Simulation summary

1. Ti2As (P31m), neutral As vacancy (site 2 of 2), 54-atom cell: GGA-PBEsol density of electronic states g(E) within roughly 0.4 eV on either side of the Fermi level 0.841 states/eV per atom
2. 2H-niobium diselenide, Al_Nb, site fraction 1/8: r2SCAN+D3(BJ) (remark: doubtful: the cells may differ in a second way, such as a distortion that only some of them made, so their differences needn't come from the stated change) density of electronic states g(E) within roughly 0.4 eV on either side of the Fermi level 0.566 states/eV per atom
3. Y4CuSn8 (Pmm2), Sc substituting for Y (site 3 of 4), 1 in 8: HSE06 density of electronic states g(E) within roughly 0.4 eV on either side of the Fermi level 0.297 states/eV per atom
4. Ni2HfB2 (I4/mmm, tetragonal), B_Ni (q = 0), supercell of 25 atoms: r²SCAN density of electronic states g(E) within roughly 0.4 eV on either side of the Fermi level 0.490 states/eV per atom
5. GaMn3Hf2 (P63/mmc, hexagonal), Al_Ga, site fraction 1/6: r2SCAN+SOC density of electronic states g(E) within roughly 0.4 eV on either side of the Fermi level 0.845 states/eV per atom
6. MoPt2Si3 (Pmc21), Pd substituting for Pt (10-fold site), 1 in 8: GGA-PBEsol density of electronic states g(E) within roughly 0.4 eV on either side of the Fermi level 0.215 states/eV per atom
7. Ga3Al2P2Sb3 (R3m): GGA-PBEsol density of electronic states g(E) within roughly 0.4 eV on either side of the Fermi level 0.046 states/eV per atom
8. Ag2YLaO2 (Imma, orthorhombic): LAK density of electronic states g(E) within roughly 0.4 eV on either side of the Fermi level 0.204 states/eV per atom
9. RhFe4Nb (F-43m, cubic), Hf_Nb, site fraction 1/4: GGA-PBEsol density of electronic states g(E) within roughly 0.4 eV on either side of the Fermi level 1.171 states/eV per atom, DOS spin polarization near E_F -5.64 %, net spin magnetisation per cell 27.49 μ_B, largest atomic spin magnetic moment 1.754 μ_B
10. Al5Mo (R-3c, rhombohedral), Fe_Al (next to 9 Al and 3 Mo), 10% Fe-doped: BEEF-vdW density of electronic states g(E) within roughly 0.4 eV on either side of the Fermi level 0.504 states/eV per atom, DOS spin polarization near E_F -9.16 %, net spin magnetisation per cell 2.127 μ_B, largest atomic spin magnetic moment 1.881 μ_B
11. Co7Ta (Fm-3m, cubic), Hf_Ta, site fraction 1/4: r²SCAN density of electronic states g(E) within roughly 0.4 eV on either side of the Fermi level 0.724 states/eV per atom, DOS spin polarization near E_F -67.67 %, net spin magnetisation per cell 39.68 μ_B, largest atomic spin magnetic moment 2.068 μ_B
12. Bi2FeMgO6 (R3, rhombohedral), Ca_Mg, site fraction 1/4: LDA density of electronic states g(E) within roughly 0.4 eV on either side of the Fermi level 0.291 states/eV per atom, DOS spin polarization near E_F -41.22 %, net spin magnetisation per cell 13.5 μ_B, largest atomic spin magnetic moment 2.961 μ_B
13. Ni6Pd (I4/mmm, tetragonal), Au_Ni (site 2 of 3), site fraction 1/30: N12 density of electronic states g(E) within roughly 0.4 eV on either side of the Fermi level 1.557 states/eV per atom, DOS spin polarization near E_F -58.08 %, net spin magnetisation per cell 17.41 μ_B, largest atomic spin magnetic moment 0.610 μ_B
14. CrIrSc2O8 (Cmmm, orthorhombic), V_O (q = 0) (next to 1 Cr and 2 Sc), supercell of 24 atoms: mBEEF density of electronic states g(E) within roughly 0.4 eV on either side of the Fermi level 0.413 states/eV per atom, DOS spin polarization near E_F 24.15 %, net spin magnetisation per cell 4.926 μ_B, largest atomic spin magnetic moment 2.079 μ_B
15. MnCrV2 (Fm-3m, cubic), neutral vanadium-on-chromium antisite defect, supercell of 32 atoms: HSE06 density of electronic states g(E) within roughly 0.4 eV on either side of the Fermi level 0.548 states/eV per atom
16. Sn11AlZr20 (Amm2, orthorhombic): rVV10 density of electronic states g(E) within roughly 0.4 eV on either side of the Fermi level 0.654 states/eV per atom
17. Zn3AuPd2 (P4/mmm, tetragonal): AM05 density of electronic states g(E) within roughly 0.4 eV on either side of the Fermi level 0.303 states/eV per atom
18. IrTi4Zr (C2/m, monoclinic): r²SCAN density of electronic states g(E) within roughly 0.4 eV on either side of the Fermi level 1.030 states/eV per atom
19. 1T-tantalum disulfide, Na_Ta, 25% Na-doped: rVV10 density of electronic states g(E) within roughly 0.4 eV on either side of the Fermi level 0.285 states/eV per atom
20. Ti3HfP2 (I4mm, tetragonal), V_P (q = 0) (next to 4 Hf and 5 Ti), supercell of 30 atoms: HSE06 density of electronic states g(E) within roughly 0.4 eV on either side of the Fermi level 0.492 states/eV per atom
21. SnGe2 (Cm, monoclinic): vdW-DF2 (remark: doubtful: the average over energy may be far from the value at the Fermi level itself, and can even change the other way) density of electronic states g(E) within roughly 0.4 eV on either side of the Fermi level 0.108 states/eV per atom
22. Cu6PdPt5 (P2/m, monoclinic), Co_Pt (next to 8 Cu and 4 Pt), site fraction 1/10: GGA-PBEsol density of electronic states g(E) within roughly 0.4 eV on either side of the Fermi level 0.996 states/eV per atom, DOS spin polarization near E_F -18.92 %, net spin magnetisation per cell 2.882 μ_B, largest atomic spin magnetic moment 1.932 μ_B
23. Sc5N4 (R-3m, rhombohedral), V_N (q = 0) (site 1 of 2), supercell of 36 atoms: LDA density of electronic states g(E) within roughly 0.4 eV on either side of the Fermi level 0.378 states/eV per atom
24. PtFeLaB2 (F222, orthorhombic): BEEF-vdW (remark: doubtful: the average over energy may be far from the value at the Fermi level itself, and can even change the other way) density of electronic states g(E) within roughly 0.4 eV on either side of the Fermi level 0.495 states/eV per atom